DFT results

At the GGA-PBE level, Rh on Rh(100), at 530 K and 0.05 ML/s shows an adatom diffusion barrier on a flat terrace of 0.912 eV and a downward interlayer diffusion barrier of 1.21 eV.
At the GGA-PBEsol level, rhombohedral B2GeO6Pb (#148) shows a theoretical band gap Eg of 3.70 eV.
At the r²SCAN level, orthorhombic thallium cadmium zirconium fluoride TlCdZrF7 (#63) shows a theoretical minimum direct band gap of 5.63 eV.
At the r²SCAN level, H_i in orthorhombic intermetallic LuY2Pt (#33) shows a binding energy of a single interstitial H atom of 1.01 eV, a volume change on inserting one H atom of 2.7 Å3 and a change in total magnetic moment of the cell on adding one H atom of -0.97 μ_B.
At the r2SCAN+rVV10 level, orthorhombic gadolinium oxybromide (GdOBr) (#59) shows a mass per unit volume of 5.74 g/cm^3, an E_compound − E_competing phases of 128 meV/atom and a cohesive energy per atom of 5.96 eV/atom.
According to r²SCAN, TbNbC2 (R-3m) has a mass per unit volume of 8.57 g/cm^3, an E_compound − E_competing phases of 26 meV/atom and a density of states at the Fermi level of 0.16 per eV per atom.
According to r²SCAN, hexagonal intermetallic MoGaAl4 (#182) (NSP calculation) has an atomic volume of 15.2 A^3/atom.
At the GGA-PBE level, tetragonal iridium zinc boride Ir2ZnB2 (#139) shows an enthalpy of formation of -0.30 eV/atom.
According to r²SCAN, tetragonal zirconium telluride Zr3Te (#82) has a mass per unit volume of 7.25 g/cm^3, an E_compound − E_competing phases of -20 meV/atom, a cohesive energy per atom of 5.41 eV/atom and a density of states at the Fermi level of 0.70 per eV per atom.
According to PBEsol, Si: silicon with 1 N and 1 H added, and 3 Si removed, in charge state −2, structure 47e466 has an energy relative to the starting structure of -1.62 eV.
At the HSE level, monoclinic strontium osmium oxide SrOsO5 (#14) shows a theoretical minimum direct band gap of 2.59 eV.
According to GGA-PBE, the (100) surface of B19 VPt (Pmma) has an E_vac − EF of 4.82 eV.